DFT results

Ir2Ca2Sb (C2/c, #15)
functional: DFT-r2SCAN
reflectance at 450 nm: 45 %
reflectance at 550 nm: 42 %
reflectance at 633 nm: 43 %
reflectance at 650 nm: 43 %

ZnLa6Ge (I4/mmm, #139)
functional: DFT-r2SCAN
reflectance at 450 nm: 63 %
reflectance at 550 nm: 67 %
reflectance at 633 nm: 67 %
reflectance at 650 nm: 67 %

AgCu3 (P4/nmm, #129)
functional: DFT-r2SCAN
reflectance at 450 nm: 59 %
reflectance at 550 nm: 67 %
reflectance at 633 nm: 77 %
reflectance at 650 nm: 80 %

Ru6TaY5 (Immm, #71)
functional: DFT-r2SCAN
reflectance at 450 nm: 39 %
reflectance at 550 nm: 46 %
reflectance at 633 nm: 48 %
reflectance at 650 nm: 48 %

Mo4Zr9B (P63/mmc, #194)
functional: DFT-r2SCAN
reflectance at 450 nm: 59 %
reflectance at 550 nm: 59 %
reflectance at 633 nm: 59 %
reflectance at 650 nm: 59 %

PtRhLa (P-6m2, #187)
functional: DFT-r2SCAN
reflectance at 450 nm: 56 %
reflectance at 550 nm: 59 %
reflectance at 633 nm: 58 %
reflectance at 650 nm: 58 %

Sn2CuMg3Y3 (P-62m, #189)
functional: DFT-r2SCAN
reflectance at 450 nm: 48 %
reflectance at 550 nm: 51 %
reflectance at 633 nm: 56 %
reflectance at 650 nm: 56 %

Ga3PdSc (Pm-3m, #221)
functional: DFT-r2SCAN
reflectance at 450 nm: 54 %
reflectance at 550 nm: 52 %
reflectance at 633 nm: 54 %
reflectance at 650 nm: 54 %

AlIr3Ti2 (Cmmm, #65)
functional: DFT-r2SCAN
reflectance at 450 nm: 50 %
reflectance at 550 nm: 47 %
reflectance at 633 nm: 46 %
reflectance at 650 nm: 45 %

NiLa5Ge2 (Pbam, #55)
functional: DFT-r2SCAN
reflectance at 450 nm: 48 %
reflectance at 550 nm: 51 %
reflectance at 633 nm: 52 %
reflectance at 650 nm: 52 %

Bi4Ca12N3S (Im-3m, #229)
functional: r2SCAN+rVV10
reflectance at 450 nm: 35 %
reflectance at 550 nm: 32 %
reflectance at 633 nm: 28 %
reflectance at 650 nm: 27 %

Rh6Ti2B (Fm-3m, #225)
functional: DFT-r2SCAN
reflectance at 450 nm: 71 %
reflectance at 550 nm: 63 %
reflectance at 633 nm: 60 %
reflectance at 650 nm: 59 %

Zn2Au2Sc (P21/m, #11)
functional: DFT-r2SCAN
reflectance at 450 nm: 55 %
reflectance at 550 nm: 58 %
reflectance at 633 nm: 64 %
reflectance at 650 nm: 65 %

CoMg2Si2 (C2/m, #12)
functional: DFT-r2SCAN
reflectance at 450 nm: 50 %
reflectance at 550 nm: 49 %
reflectance at 633 nm: 47 %
reflectance at 650 nm: 47 %

Zn3Pd2Ba (Cmcm, #63)
functional: DFT-r2SCAN
reflectance at 450 nm: 56 %
reflectance at 550 nm: 61 %
reflectance at 633 nm: 62 %
reflectance at 650 nm: 61 %

zirconium diantimonide (I4/mcm, #140)
functional: DFT-r2SCAN
reflectance at 450 nm: 52 %
reflectance at 550 nm: 57 %
reflectance at 633 nm: 51 %
reflectance at 650 nm: 52 %

Ag2RhBa4 (C2/m, #12)
functional: DFT-r2SCAN
reflectance at 450 nm: 50 %
reflectance at 550 nm: 48 %
reflectance at 633 nm: 48 %
reflectance at 650 nm: 48 %

In2ScF6 (P-1, #2)
functional: DFT-r2SCAN
reflectance at 450 nm: 25 %
reflectance at 550 nm: 37 %
reflectance at 633 nm: 37 %
reflectance at 650 nm: 37 %

BiGa5In5 (P-6m2, #187)
functional: DFT-r2SCAN
reflectance at 450 nm: 82 %
reflectance at 550 nm: 81 %
reflectance at 633 nm: 82 %
reflectance at 650 nm: 82 %

FeV6Si (Pm-3, #200)
functional: DFT-r2SCAN
reflectance at 450 nm: 61 %
reflectance at 550 nm: 63 %
reflectance at 633 nm: 64 %
reflectance at 650 nm: 65 %

PtZr6As2 (P-62m, #189)
functional: DFT-r2SCAN
reflectance at 450 nm: 52 %
reflectance at 550 nm: 57 %
reflectance at 633 nm: 57 %
reflectance at 650 nm: 58 %

LiBaTl4 (Cmcm)
functional: DFT-r2SCAN
reflectance at 450 nm: 69 %
reflectance at 550 nm: 71 %
reflectance at 633 nm: 74 %
reflectance at 650 nm: 74 %

Au6AgSr2Ge (C2/m, #12)
functional: DFT-r2SCAN
reflectance at 450 nm: 61 %
reflectance at 550 nm: 63 %
reflectance at 633 nm: 66 %
reflectance at 650 nm: 66 %

Ti4GaN3 (P63/mmc, #194)
functional: DFT-r2SCAN
reflectance at 450 nm: 51 %
reflectance at 550 nm: 66 %
reflectance at 633 nm: 67 %
reflectance at 650 nm: 66 %